Mo3Ti in Pm-3n, #223 was studied in DFT (PBE) (remark: without LO-TO splitting), where its highest Γ-point phonon frequency equals 279 cm^-1.
Within PET-MAD-S 1.6 (machine-learned potential), LiAgCl2 in P4/mmm, #123 (remark: without LO-TO splitting) is found to have a highest Γ-point phonon frequency of 207 cm^-1.
Within DFT (PBEsol), Zn2SeTe in R3m, #160 (-1% uniaxial strain along [0001]) (remark: without LO-TO splitting) is found to have a highest Γ-point phonon frequency of 216 cm^-1.
Within MACE-MPA-0 (machine-learned potential), Sr7CaHf8O24 in Pm-3m, #221 (remark: without LO-TO splitting) is found to have a highest Γ-point phonon frequency of 836 cm^-1.
InGa3SeS3 in P3m1, #156 (-3% uniaxial strain along [0001]) was studied in PBE+D3(BJ) (remark: without LO-TO splitting), where its highest Γ-point phonon frequency equals 335 cm^-1.
TlAlTe2 in I4/mcm, #140 was studied in DFT-LDA (remark: without LO-TO splitting), where its highest Γ-point phonon frequency equals 336 cm^-1.
Within PET-OMAD-S (machine-learned potential), Au2In3Ag in R3m, #160 (remark: without LO-TO splitting) is found to have a highest Γ-point phonon frequency of 149 cm^-1.
Within DFT (PBE), Na3Cl2I in P-3m1 (+2.4% biaxial strain in the (0001) plane) (remark: without LO-TO splitting) is found to have a highest Γ-point phonon frequency of 200 cm^-1.